Simulation summary

formula	case	method	remark	result
O at an interstitial site in amorphous In-Ga-Zn oxide (In:Ga:Zn = 2:1:3 at. ratio)	at a site where it rests at charge 0 as a peroxide ion, with O bonded to Zn at 2.01 Å, Zn at 2.01 Å, Zn at 2.05 Å, and O bonded to Zn at 1.92 Å, In at 2.20 Å, Fermi level at the conduction band minimum, against ½O2	HSE	a learned potential made the glass; not checked against measurements, and a related check on crystals missed; a single hole may be bound too weakly; one site in one model	formation energy (charge -1) 0.30 eV
interstitial O in amorphous In-Ga-Zn oxide (In:Ga:Zn = 2:1:1)	at a site where it rests at charge 0 as a peroxide ion, with O bonded to In at 2.19 Å, In at 2.19 Å, and O bonded to Zn at 1.94 Å, Zn at 2.04 Å, Fermi level at the conduction band minimum, against ½O2	HISS	a learned potential made the glass; not checked against measurements, and a related check on crystals missed; one site in one model	formation energy (charge 0) 0.67 eV; formation energy (charge -2) -1.95 eV
interstitial Cl in amorphous In-Zn oxide (In:Zn = 1:2)	at a site where it rests at charge -1 as a chloride ion, with Cl bonded to Zn at 2.47 Å, Zn at 2.50 Å, Zn at 2.61 Å, In at 2.65 Å, Fermi level at the conduction band minimum, against ½Cl2	HSE	a learned potential made the glass; not checked against measurements; one site in one model	formation energy (charge -1) -1.01 eV
SiF$_{2}$CH$_{3}$ surface species on a TaSi$_{2}$(10$\bar{1}$2) slab with silicon termination	-	rev-vdW-DF2	this method missed its lab check	formation energy (against CH4(g), SiH4(g), HF(g) and H2(g)) -2.93 eV
surface-bound CHNH$_{2}$ on PtSi (011) in the b < a < c axis setting, Si-terminated	-	optB88-vdW//rev-vdW-DF2	the same calculation in rev-vdW-DF2 missed its lab check	formation energy (against CH4(g), NH3(g) and H2(g)) 0.96 eV
Ti(N(CH3)2)2Cp adsorbed on Al-terminated γ-TiAl(110)	-	optB88-vdW//rev-vdW-DF2	the same calculation in rev-vdW-DF2 missed its lab check	formation energy (against Ti(s), CH4(g), NH3(g) and H2(g)) 5.52 eV
CHCCHCHC adsorbed on Si-terminated C49-TiSi2(021) (axes a < c < b)	-	rev-vdW-DF2	this method missed its lab check	formation energy (against CH4(g) and H2(g)) 5.49 eV
OSiO adsorbed on Mo(110)	-	r2SCAN+rVV10//rev-vdW-DF2	the same calculation in rev-vdW-DF2 missed its lab check	formation energy (against H2O(g), SiH4(g) and H2(g)) -3.31 eV
Ir(CH2CHCH)(CO)3 adsorbed on Ir(211)	-	RPBE//rev-vdW-DF2	the same calculation in rev-vdW-DF2 missed its lab check; some starts fell apart, so it may be short-lived	formation energy (against Ir(s), CH4(g), H2O(g) and H2(g)) 7.79 eV
Al(N(CH$_{3}$)$_{2}$)3I on Al-terminated Al$_{3}$Ta(110)	-	rev-vdW-DF2	this method missed its lab check	formation energy (against Al(s), CH4(g), NH3(g), HI(g) and H2(g)) 0.83 eV
Ti(cyclo[CCHCHCHCHCH]) adsorbed on Al-terminated Al3Ti(110)	-	rev-vdW-DF2	this method missed its lab check	formation energy (against Ti(s), CH4(g) and H2(g)) 5.69 eV
oxygen vacancy (V_O) close to the interface between amorphous HfO$_{2}$ and amorphous InGa$_{3}$Zn$_{2}$O$_{8}$	5.0 Å into the amorphous InGa3Zn2O8 from interface 2, at a site bonded to 2 Ga + 1 In, Fermi level at the VBM of amorphous InGa3Zn2O8, against O2 molecules	HSE	one site in one model; a nearby site is lower; a lower state of another sort isn't counted; includes a wider rearrangement of the stack; not converged with the cell's size; a lower structure may be missing; not checked against measurements	formation energy (charge +2) -2.43 eV